{"compound": "CsRh(SeO4)2", "space_group": "P-3, no. 147", "method": "r2SCAN", "average Bader volume of Cs [Å³]": 36.8, "average Bader volume of Rh [Å³]": 11.6, "average Bader volume of Se [Å³]": 8.6, "average Bader volume of O [Å³]": 15.3}
{"compound": "CsCrF6", "space_group": "R-3m, no. 166", "method": "r2SCAN+U", "average Bader volume of Cs [Å³]": 35.2, "average Bader volume of Cr [Å³]": 5.7, "average Bader volume of F [Å³]": 16.5}